First-principles data

| crystal | symmetry | case | method | remark | direction-averaged hole mass mh (harmonic mean) [mₑ] |
|---|---|---|---|---|---|
| BaSrHf₂O₆ | P4/mmm | - | mBJ | doubtful | 1.488 |
| MgGeO₂ | I4mm | - | r2SCAN+D3(BJ) | - | 0.999 |
| Li₇TaO₆ | R3 | - | GLLB-SC | - | 1.392 |
| thortveitite (Sc₂Si₂O₇) | C2/m | under 3 GPa | PBEsol | - | 2.988 |